Simulation summary

Task: estimate the PBEsol result for Zn5CdS4Te2 (space group Cm) (remark: doubtful).
Answer: hole mass (harmonic mean over directions) 0.531 m_e